Simulation summary

ordered Hf0.75Ti0.25S2 (P2/m) | PBE+D3(BJ) | volume: 20.8 Å³/atom